DFT results

r2SCAN gives In2O(PO4) in P-1 a specific heat at constant volume at 298 K of 0.413 J/(g K). r2SCAN gives aluminium nitride (AlN) in Fm-3m a specific heat at constant volume at 298 K of 0.767 J/(g K). r2SCAN predicts that BaMg2Si2O7 in C2/c has a specific heat at constant volume at 298 K of 0.576 J/(g K). r2SCAN predicts that Ag3(AsO4)2 in P2_1/c has a specific heat at constant volume at 298 K of 0.416 J/(g K). r2SCAN gives Ag2AlBO4 in I-4 a specific heat at constant volume at 298 K of 0.436 J/(g K). r2SCAN gives Cs2RbF3 in I4/mmm a specific heat at constant volume at 298 K of 0.356 J/(g K). r2SCAN predicts that Ba2WO3F4 in Cc has a specific heat at constant volume at 298 K of 0.358 J/(g K). r2SCAN+U gives CaMnGeO4 in Pnma a specific heat at constant volume at 298 K of 0.585 J/(g K). r2SCAN predicts that RbLuO2 in R-3m has a specific heat at constant volume at 298 K of 0.296 J/(g K). r2SCAN+rVV10 predicts that RbPbI3 in Pnma has a specific heat at constant volume at 298 K of 0.184 J/(g K). r2SCAN gives YSbF8 in P2_1/m a specific heat at constant volume at 298 K of 0.562 J/(g K). r2SCAN+U+rVV10 gives Rb3Mn2Cl7 in I4/mmm a specific heat at constant volume at 298 K of 0.469 J/(g K). r2SCAN+U gives SrCo4O8 in C2/m a specific heat at constant volume at 298 K of 0.498 J/(g K). r2SCAN+rVV10 gives GeSb4Te6S in P-3m1 a specific heat at constant volume at 298 K of 0.216 J/(g K). r2SCAN+rVV10 predicts that orthorhombic diantimony trisulfide has a specific heat at constant volume at 298 K of 0.343 J/(g K). r2SCAN predicts that orthorhombic gadolinium indate has a specific heat at constant volume at 298 K of 0.320 J/(g K).